Computed values

compound; space group; functional; atomic volume [Å³/atom]
monoclinic InAl₂Cl₅F₂; C2/m, No. 12; r²SCAN+rVV10; 19.9
tetragonal lithium vanadium nitride (Li₃V₄N₈); P-4, No. 81; DFT-r2SCAN; 12.3